Calculated properties

BN (F-43m), C on N's site next to S on N's site, charge +1, spin 1/2, about Cs symmetry, nucleus: N with 4 B at 1.55 to 1.58 Å, 2.56 Å from the atom with the most spin by HSE06 => nitrogen-14 hyperfine interaction tensor eigenvalue closest to zero 3.65 MHz, intermediate-magnitude principal value of the ¹⁴N hyperfine tensor 3.68 MHz, largest-magnitude principal component of the nitrogen-14 hyperfine interaction 16.0 MHz, core-polarization contribution to the ¹⁴N isotropic hyperfine coupling constant -3.78 MHz
polar orthorhombic (Pca21) ZrO2 with In on 6.25% of the cation sites and compensating vacancies on 1.56% of the O sites, (111) film at 0% biaxial strain, one quasi-random Zr30In2O63 cell, uniform polarization reversal through the tetragonal structure by r2SCAN+rVV10 (remark: this method missed its lab check; real films switch at far lower fields) => intrinsic coercive field from the maximum slope of the switching path, forward 8.0 MV/cm, intrinsic switching field from the maximum slope of the energy path, backward 8.6 MV/cm
Ti2CN (I41/amd, tetragonal), B_i migration by r2SCAN+rVV10 on rescaled r2SCAN geometries (remark: not checked against measurements) => 3D migration energy barrier Em without zero-point correction 1.22 eV, migration energy Em for three-dimensional diffusion including r2SCAN ZPE 1.20 eV
OH-terminated bixbyite In2O3(111) with a bridging OH density of 3.4 nm⁻², C atom (in C2H6In; bonded to 3 H and In; C-In 2.17 Å) of the adsorbed product of the step O-H* + InMe3 → O-InMe2* + CH4, surface concentration Γ = 0.56 nm⁻² by PBEsol ΔSCF on r2SCAN+rVV10 geometries (remark: its lab check passed, but had no case like this; the product may have lower forms) => C 1s core-level binding energy (CLBE, from the surface's pre-adsorption vacuum level, aligned to one measured peak) 288.43 eV
a-InGaZnO (In:Ga:Zn = 1:3:6), O atom (bonded to 1 In, 1 Ga and 1 Zn; 3.30 Å from the defect) at an O vacancy (charge +2; the missing O was bonded to 4 Zn; nearest metals Zn at 2.1 Å, Zn at 2.6 Å, Zn at 2.8 Å, Zn at 2.9 Å and Ga at 3.5 Å) by r2SCAN (remark: not checked against measurements; a learned potential made the glass; without the cell's charged background, about 0.2 eV higher per unit of positive charge; with the core hole its sign may differ) => O 1s XPS binding energy shift (initial-state approximation) referenced to the mean of all O sites in the defect-free film 0.30 eV, initial-state O 1s core-level binding energy shift relative to the same atom in the defect-free structure 0.26 eV
pristine (010) facet of β-phase Ga2O3, surface O atom (bonded to Ga, and to Si of the adsorbate; 0.5 Å above the adsorbate-free surface's top heavy atom) beside reacted SiH2I2 (split into SiH2 (on O) and 2 × I (on Ga)), surface concentration Γ = 0.73 nm⁻² by r2SCAN ΔSCF on r2SCAN+rVV10 geometries (remark: its lab check passed, but had no case like this; the surface is metastable, as it has a lower form; other products may be lower) => O 1s core-level binding energy (CLBE, from the surface's pre-adsorption vacuum level, aligned to one measured peak) 537.31 eV, ΔBE(O 1s) vs. the substrate peak 0.97 eV, initial-state contribution to the O 1s core-level shift relative to the substrate peak 0.61 eV, final-state contribution to the O 1s core-level shift relative to the substrate peak 0.36 eV
aqueous-phase Si–N bond breaking by HF in silicon nitride modeled by the Si(NH2)3-NH2 cluster, no further explicit waters, etchant at 1 mol/L, associative path by ωB97M-V/SMD//B3LYP-D4 (remark: this method missed its lab check; ωB97M-V's Si-N barriers are far below those from measured etch rates) => gas-phase electronic contribution to the activation free energy at 25 °C 53.4 kJ/mol, implicit solvation contribution to the free energy barrier at 25 °C -33.5 kJ/mol, zero-point component ΔE_ZPE of the Gibbs activation energy at 25 °C 9.9 kJ/mol, thermal enthalpy term ΔH‡_therm of the Gibbs energy of activation at 25 °C -1.4 kJ/mol, entropic barrier −TΔS‡ at 25 °C 3.7 kJ/mol
unsupported (100) nanosheet comprising 3 cationic layers of orthorhombic Pca21-Hf0.5Zr0.5O2, polar c axis, layer-by-layer Hf/Zr ordering, no adsorbates by r2SCAN on r2SCAN+rVV10 geometries (remark: not checked against measurements) => parent bulk phase energy with the monoclinic (P21/c) bulk set to zero 54.6 meV per cation
clean Cu(111), Cd atom (in CH3Cd; bonded to C, and to 3 Cu of the surface) of reacted CdMe2 (split into CH3Cd (on Cu) and CH3 (on Cu)), surface concentration Γ = 1.14 nm⁻² by r2SCAN ΔSCF on r2SCAN+rVV10 geometries (remark: not checked against measurements; other products may be lower) => core-level Cd 3d5/2 binding-energy shift (relative to Cd bonded to 2 C in gaseous CdMe2, after adding the adsorbate-free surface's work function) -2.23 eV, initial-state part of the Cd 3d5/2 shift (relative to Cd bonded to 2 C in gaseous CdMe2, after adding the adsorbate-free surface's work function) 0.77 eV, final-state (screening) part of the Cd 3d5/2 shift (relative to Cd bonded to 2 C in gaseous CdMe2, after adding the adsorbate-free surface's work function) -3.00 eV
interfacial O-vacancy–NH complex at the monoclinic HfO2(001)/amorphous SiO2 interface, at a depth of 6.2 Å in amorphous SiO2 from interface 1 by r2SCAN (remark: one site in one model; includes a wider rearrangement of the stack; not checked against measurements) => binding energy (positive if bound) relative to a free NH radical (Fermi level at the VBM of monoclinic HfO2) 2.98 eV
rutile-type GeO2(110) slab with 1.9 HF per nm² adsorbed on its originally bare surface, removal of one surface atom as H2O(g), 1.07 nm^2 surface supercell by r2SCAN+rVV10 (remark: not checked against measurements; an upper bound; sensitive to the slab's thickness) => ΔE_rem (minimum over sites found, any ligands supplied by the surface) 3.90 eV
the reaction SiH2Cl2* → SiHCl2* + H* on Si-terminated PtSi(011) (axes b < a < c) precovered with 3.8 CH2CHCH2 per nm², 1.58 nm² cell by harmonic transition-state theory on optB88-vdW//rev-vdW-DF2 (remark: the same calculation in rev-vdW-DF2 missed its lab check on clean surfaces' barriers) => log10(kf/s⁻¹) at 200 °C 2.9, log10(kf/s⁻¹) at 300 °C 4.3, log10(kf/s⁻¹) at 400 °C 5.3, log10(k_rev/s⁻¹) at 300 °C, per site at unit coverages -1.6, log10 of the reactive sticking coefficient at 300 °C, neglecting site blocking by the layer -6.7
BAs (boron arsenide) (F-43m, cubic), [110] compression with full transverse and shear relaxation by r2SCAN => minimum B–As distance at maximum stress among atoms that are neighbors in the unstrained crystal 1.96 Å, length of the longest original B–As bond at the stress maximum 2.04 Å
SiBr2CH3 on a ScSi(010) surface terminated by both Sc and Si atoms (indexed with c < a < b) by rev-vdW-DF2 (remark: some starts fell apart, so it may be short-lived) => net atoms-in-molecules (AIM) charge of the adsorbate -1.02 e, ΔΦ upon adsorption (1 adsorbate per 1.16 nm²) 0.99 eV, maximum harmonic vibrational wavenumber of the adsorbate 3010 cm^-1
wurtzite-phase ZnO(0001) film with top and bottom RuAl(110) electrodes shorted together, 8-cation-layer film, RuAl (CsCl structure) strained to the film lattice, abrupt monodomain model, polarization pointing from the first layer to the last by r2SCAN+rVV10 (remark: not checked against measurements; the electrode is strained by up to 6.2%; an electrode reconstructed) => out-of-plane polar offset Δz(cation–anion) at cation plane 1 0.67 Å, out-of-plane polar offset Δz(cation–anion) at cation plane 2 0.66 Å, out-of-plane polar offset Δz(cation–anion) at cation plane 3 0.65 Å, out-of-plane polar offset Δz(cation–anion) at cation plane 4 0.65 Å, out-of-plane polar offset Δz(cation–anion) at cation plane 5 0.65 Å, out-of-plane polar offset Δz(cation–anion) at cation plane 6 0.65 Å
zinc-blende AlAs (F-43m), O on As's site next to interstitial H, charge 0, atom: O with 3 Al at 1.87 to 1.96 Å, part of the defect by HSE06 ΔSCF on r2SCAN geometries (remark: such values missed their lab check; one k-point can split like atoms by about 0.3 eV) => O 1s core-level shift with respect to O_As in the +1 charge state -0.62 eV
4H-silicon carbide, silicon vacancy neighboring a sulfur-on-carbon substitution (VSi–SC), 4H polytype, charge -2, Cs symmetry, atom: the defect's S, with 3 Si as neighbours by PBEsol at r2SCAN's lattice => Einstein wavenumber ν̃_E in the stiffest direction with the remaining atoms held fixed 380 cm^-1
amorphous In-Ga oxide (In:Ga = 1:1), Ga atom (bonded to 4 O; 3.83 Å from the defect) at an O vacancy (charge 0; the missing O was bonded to 3 Ga; nearest metals Ga at 1.5 Å, Ga at 1.6 Å, Ga at 2.4 Å, In at 3.4 Å and Ga at 3.4 Å) by HSE06 on r2SCAN geometries (remark: such values missed their lab check; a learned potential made the glass) => nuclear quadrupole coupling constant C_Q of ⁷¹Ga 13.9 MHz
gas-phase formation of Al(CH3)Cl2 and Ti(CH3)Cl3 from Al(CH3)2Cl and TiCl4 via ligand exchange by transition-state theory with Eckart tunneling on ωB97M-V//ωB97X-D3(BJ) (remark: not checked against measurements; part of the path wasn't followed, so the barrier may be higher; overstated, as the saddle lies below the reactants) => common logarithm of the high-pressure limiting rate coefficient in cm³ molecule⁻¹ s⁻¹ at 100 °C -14.1, common logarithm of the high-pressure limiting rate coefficient in cm³ molecule⁻¹ s⁻¹ at 200 °C -14.2, common logarithm of the high-pressure limiting rate coefficient in cm³ molecule⁻¹ s⁻¹ at 300 °C -14.3, common logarithm of the high-pressure limiting rate coefficient in cm³ molecule⁻¹ s⁻¹ at 400 °C -14.3
α-cristobalite SiO2(101) surface with 4.9 single silanol groups per nm², band of the rock of CH3 bonded to Si (the higher in wavenumber of 2 such; 4 modes per cell) at the reacting site after the step O-H* + SiMe3(NC4H8) → O-SiMe2(NC4H8)* + CH4, supercell cross-section 1.6 nm² by rev-vdW-DF2 (remark: not checked against measurements; the product may have lower forms) => surface-normal component of the infrared intensity per cell 42 km/mol
a Ge vacancy near the interface of pseudomorphic Si on Si0.75Ge0.25(001), 7.5 Å into the Si0.75Ge0.25 from interface 1, at a site bonded to 2 Ge + 2 Si by TASK (remark: one site in one model; a nearby site is lower; a lower state of another sort isn't counted; includes a wider rearrangement of the stack; the same calculation in HSE06 missed its lab check) => ε(-1/-2) − E_VBM, Si0.75Ge0.25 0.57 eV
inverse spinel zinc orthostannate (P4122, tetragonal), gallium-on-tin substitution (GaSn) by HSE06 (remark: not checked against measurements) => most positive stable charge 1 e, minimum stable charge q_min -1 e
wurtzite GaN (P63mc), Mg on Ga's site next to interstitial Be, charge +1, atom: Mg with 4 N at 1.95 to 2.11 Å and 1 Be at 2.26 Å, part of the defect by HSE06 ΔSCF on r2SCAN geometries (remark: such values missed their lab check, which had only other elements; the frozen core may make Mg's shifts 10 to 20% too large) => Mg 2p core-level shift with respect to Mg_Ga in the -1 charge state 1.32 eV
monoclinic zirconia (P21/c, monoclinic), silicon-on-zirconium substitution neighboring a magnesium-on-zirconium substitution (SiZr–MgZr), charge state -2 by r2SCAN => net atomic charge from Bader analysis for one O atom 1.1 Å from the center of the defect -1.51 e, net atomic charge from Bader analysis for one O atom 1.5 Å from the center of the defect -1.51 e, average net Bader charge of 2 oxygen atoms at a distance of 2.5 Å from the defect centre -1.34 e, net atomic charge from Bader analysis for one O atom 2.6 Å from the center of the defect -1.50 e, Bader charge of one O atom 2.8 Å from the defect center (lower value of the 2 types at that distance) -1.51 e, Bader charge of one O atom 2.8 Å from the defect center (higher value of the 2 types at that distance) -1.40 e
wurtzite-phase AlN(0001) layer between two aluminum (111) contacts held at the same potential, 8 cation planes thick, fcc Al strained to fit the film, abrupt single-domain model, polarized from bottom to top, with one N vacancy in the outermost layer at the top interface, one per 58 Å², neutral cell by LDA on r2SCAN+rVV10 geometries (remark: not checked against measurements; an electrode reconstructed) => vacancy creation energy referred to N2 at 0 K, with no correction 4.44 eV
initially bare Si(111), with adatoms and rest atoms (2×2), then modified (added H: 1.3 per nm²), recoil ejection of SiH from the surface, single trajectory, recoil energy 9.114 eV, whole SiH group kicked along the outward surface normal, 3 Si–Si bonds to the surface, group's Si atom 1.49 Å below the topmost atom, 1.54 nm² cell, 0 K by r2SCAN molecular dynamics => sum of the sphere-projected local magnetic moments on the SiH at 7.05 fs 0.00 μB, sum of the sphere-projected local magnetic moments on the SiH at 14.73 fs 0.00 μB, sum of the sphere-projected local magnetic moments on the SiH at 23.81 fs 0.17 μB, sum of the sphere-projected local magnetic moments on the SiH at 35.09 fs 0.00 μB, sum of the sphere-projected local magnetic moments on the SiH at 50.49 fs 0.23 μB, sum of the sphere-projected local magnetic moments on the SiH at 70.29 fs 0.30 μB
the reaction cyclo[CCCH2CH2CHCHCH2CH2]* + O* → cyclo[CCCH2CH2CCHCH2CH2]* + OH* on Ir(100) by RPBE//rev-vdW-DF2 (remark: not checked against measurements) => ΔrE for separately adsorbed species -0.52 eV
2H-molybdenum diselenide, manganese-on-molybdenum substitution (MnMo) by HSE06 (remark: less sure for a partly filled d or f shell; this method missed its lab check) => (+1/0) thermodynamic transition level above the valence band edge 0.31 eV, donor ionization energy (+1/0) 1.11 eV, acceptor ionization energy (0/-1) 0.79 eV, (0/-1) thermodynamic transition level below the conduction band edge 0.63 eV
rupture of the silicon–silicon bond in a Si(SiH3)F2-SiH3 cluster representing silicon by HO2⁻ in aqueous medium without loss of the oxygen–oxygen bond, with 3 extra explicit water molecules and 1 M etchant, via an associative route by r2SCAN-D4/SMD//B3LYP-D4 (remark: this method missed its lab check; another of the molecules may react from a side branch more easily) => effective activation Gibbs energy at 25 °C (maximum rise above the lowest preceding minimum, reactants included) 55.8 kJ/mol, log10 of the reaction rate per bond in 1/s from the Eyring equation at 25 °C with 1 M etchant 3.0
extra O atom at an interstitial site near the amorphous HfO2/amorphous Al2O3 interface, charge-dependent bonding (+2: 2 Al + 1 Hf, -2: 3 Al), 1.7 Å within a-Al2O3 from interface 1 by HSE06 (remark: one site in one model; the defect moves or rebonds away from this site; its depth differs with its charge; this method missed its lab check) => Fermi contact coupling of 17O at the atom carrying the most spin, charge state +1 -51.9 MHz
RuAl (Pm-3m), Pd migration by the vacancy mechanism, starting from Pd on Al's site and a vacancy of Al, whose lowest pair has Pd moved to Ru's site by RPBE on r2SCAN geometries (remark: the same calculation in r2SCAN missed its lab check; a structure wasn't relaxed in its final electronic state; a lower, disordered structure isn't counted; an upper bound; the vacancy wasn't relaxed in its final electronic state) => activation energy of diffusion at a fixed vacancy concentration 2.54 eV
C-type yttrium oxide, bismuth-on-yttrium substitution (BiY), charge +1, spin 1/2, on the Y site with 6 O at a mean 2.28 Å, about S6 symmetry, nucleus: Bi with 6 O at 2.25 to 2.26 Å, part of the defect and with the most spin by PBEsol on HSE06 geometries (remark: this charge is never the stable one) => local spin population from Voronoi analysis 0.169 electrons